DFT results

According to HSE06-D3(BJ)//r2SCAN+rVV10, the reaction Zn* + en(g) → Zn(en)* (en = ethylenediamine) at a top Zn atom (originally bonded to 4 F and 1 O) on (101̄0) surface of fluorinated wurtzite-type ZnO, 11.9 F atoms/nm² (1.34 nm² cell) (remark: not checked against measurements; the surface is metastable, as it has a lower form) has a reaction energy of ligand uptake of -1.91 eV. At the ωB97M-V/SMD//B3LYP-D4 level, the second transition state in the aqueous oxidation of the Si-Si bond of Si(SiH3)F2-SiH3 (a cluster model of silicon) by H2O2 with HF (3 further explicit waters, etchant at 1 mol/L, its parts already together, multistep oxidation; at this point: Si-O forms, Si-Si breaks, O-O breaks and H transfer) shows a Si–Si(leaving group) Wiberg bond index of 0.71, a q_IAO(central Si) of 1.28 e and a charge of the departing Si atom in the intrinsic atomic orbital basis of 0.26 e. According to r2SCAN+rVV10, one Ca adatom on free-standing monolayer h-BN with a tetravacancy (one N and its three neighbours removed) with O substituted at all 6 rim sites (where it lands, in a periodic sheet of 68 atoms) has a highest occupied molecular orbital (HOMO) energy with respect to the vacuum on the atom's side of the sheet of -2.20 eV and an ε_LUMO relative to E_vac on the atom's side of -1.62 eV. At the ωB97M-V//ωB97X-D3(BJ) level, gaseous LuH (name: lutetium monohydride) (remark: not checked against measurements) shows a vertical ionization energy of 6.81 eV and an adiabatic ionization energy of 6.80 eV. At the r2SCAN+rVV10 level, the reaction [C4H10O3P]H* + Hf(NMe2)4 → [C4H10O3P]Hf(NMe2)3* + HNMe2 (Hf(NMe2)4 = tetrakis(dimethylamido)hafnium) at a full inhibitor layer of butylphosphonic acid (bound by BuPO3H2 → PC4H10O3* + ½ H2; 5.4 per nm²), less one molecule per cell, on clean (110) surface of tungsten (1.48 nm² cell) (remark: not checked against measurements; a chelated product may be lower; a product has no bond to the surface, and might desorb; the reference layer relaxed to a lower form) shows an energy of the adsorbed products relative to the separated reactants of 0.49 eV. At the ωB97M-V//ωB97X-D3(BJ) level, the gas-phase dissociative ionization e⁻ + nPrCOOH → nPr⁺ (rearranged) + HOCO + 2 e⁻ (parent molecule: butyric acid) shows a thermochemical threshold at 0 K of 11.14 eV. At the HSE level, interstitial H next to interstitial O in diamond cubic Si (space group Fd-3m) (charge 0, spin 1/2, about Cs symmetry, nucleus: H with 2 Si at 1.56 to 1.72 Å, part of the defect, 1.72 Å from the atom with the most spin) (remark: this charge is never the stable one; probably depends on the cell's size) shows a ¹H Fermi contact coupling of -27.2 MHz, a T(¹H) (A∥ = A_iso + 2T) of 8.54 MHz, an atomic spin population (Voronoi partitioning) of 0.063 electrons, a s-projected spin magnetization within the atom's PAW sphere of -0.007 electrons and a p contribution to the site's PAW-sphere spin magnetisation of 0.005 electrons. At the r2SCAN+rVV10 level, a rutile-type TiO₂–SnO₂ superlattice with (100) interfaces (1 and 1 cation planes in turn, stress-free, space group Cmm2) (remark: not checked against measurements) shows a fraction of O character at the top of the valence band of 1, a proportion of the conduction band edge derived from titanium states of 0.73, a proportion of the conduction band edge derived from tin states of 0.14 and a proportion of the conduction band edge derived from oxygen states of 0.13. At the RPBE level, Hf_Al in B2 nickel monoaluminide (remark: not checked against measurements) shows a triply degenerate eigenvalue of the elastic dipole tensor (> 0 for dilatation of the crystal) of 9.0 eV. According to LAK on r2SCAN geometries, aluminum-doped germanium (Fd-3m) with a substitutional dopant concentration of 8.1×10²⁰ cm⁻³ (1.85 at.%) (periodic array of neutral dopants, at the undoped r2SCAN lattice, no spin-orbit coupling, conduction band edge taken at L) (remark: the same calculation in HSE06 missed its lab check) has an increase in the optical gap ΔEg,opt of 0.628 eV, a hole Drude effective mass of 0.307 m_e and a Drude plasma frequency of 1.91 eV. According to r²SCAN, a Ga atom (bonded to 5 O; 3.12 Å from the defect) at interstitial H (charge -1; as a hydroxyl; nearest metals In at 2.6 Å, Zn at 2.6 Å, Ga at 2.7 Å, In at 2.7 Å and In at 2.7 Å) in amorphous InGaZnO4 (remark: not checked against measurements; a learned potential made the glass; metals trap two of the electrons, and in HSE06 such forms are almost never as stable as charge +1; without the cell's charged background, about 0.2 eV higher per unit of positive charge; with the core hole its sign may differ) has an initial-state Ga 1s binding energy relative to the average for gallium in the defect-free film of -0.36 eV and a change in the atom's initial-state Ga 1s binding energy on introducing the defect of 0.17 eV. According to HSE06-D3(BJ)//r2SCAN+rVV10, the reaction Li* + F* + SiCl4(g) → Li vacancy + LiCl(g) + SiFCl3(g) at a top Li atom (originally bonded to 5 F) on LiF(100) slab (1.18 nm² cell) (remark: r2SCAN+rVV10 missed its lab check on which materials etch) has an energy of the overall reaction per atom removed of 3.37 eV. At the DFT-LDA level, a 3-layer stack of GaSe in AbbA BaaB AbbA stacking (sites lettered from the bottom, anions in capitals) (remark: not checked against measurements; the LDA lacks long-range dispersion) shows a binding energy per pair of adjacent layers of 8.81 meV Å⁻². At the transition-state theory on rev-vdW-DF2//r2SCAN+rVV10 level, the reaction Mo(NMe2)4 → C8H23MoN4* + H* (by C-H scission; Mo(NMe2)4 = tetrakis(dimethylamido)molybdenum) at a full inhibitor layer of acetylacetone (enol) (bound by Hacac → C5H7O2* + ½ H2; 3.3 per nm²), less one molecule per cell, on bare Mo(110) (1.54 nm² cell, gas at 10 Pa) (remark: not checked against measurements; an unconfirmed saddle; with estimated vibrations) shows an Arrhenius activation energy of the reaction from the adsorbed state at 250 °C of 0.85 eV, a log10 of the first-order rate constant for reaction of the adsorbed species, in s⁻¹, at 250 °C of 1.2, a decadic logarithm of the reverse reaction rate constant, k in s⁻¹, at 250 °C of 2.8 and a log10 γ (γ = reaction probability per collision) at 250 °C of -10.5. At the rev-vdW-DF2//r2SCAN+rVV10 level, dicarbonyl(cyclopentadienyl)cobalt adsorbed on a full inhibitor layer of bis(dimethylamino)dimethylsilane (bound by SiMe2(NMe2)2 → SiC6H17N2* + ½ H2; 1.9 per nm²) on clean (0001) surface of ruthenium (1.57 nm² cell) (remark: not checked against measurements; it binds more strongly between the inhibitors) shows a molecular E_ads, negative for exothermic adsorption of -0.45 eV. At the r²SCAN level, an In atom (bonded to 5 O at 2.01 to 2.25 Å) in amorphous mixed oxide of indium, gallium and zinc in the atomic proportions 4:1:1 (defect-free, quenched sample 1) (remark: such values missed their lab check, which had only other elements; a learned potential made the glass; the sign means little, as η is near 1) shows a ¹¹⁵In NQCC (C_Q) of -329 MHz and a quadrupolar asymmetry of 0.94.